Simulation summary

At the DFT-PBE level, MgZnO2 (space group P-4m2) (remark: doubtful: it includes the strain energy of another functional's geometry) shows a ZnO–MgO mixing energy (F-43m endmembers as reference) of -12.96 meV/atom.